Calculations on a sheet of H4MgCdO4 in C2/m (1 layer) with r2SCAN+D3(BJ) yield an electron affinity of 1.20 eV.
With SevenNet-l3i5 (machine-learned potential), we obtain for F substituting for O (next to 1 Pd) in Sr2PdO3 in Immm (1 in 15) a substitution energy of -1.51 eV.
With LDA, we obtain for the (110) surface of SiGe in Imm2 (3.4 Å film, hydrogen-capped) an electron affinity of 2.93 eV.
With r2SCAN+rVV10, we obtain for a tetragonal YScN₂(110) slab in P4/mmm, #123 (4.7 Å thick film) an electron affinity of 2.22 eV.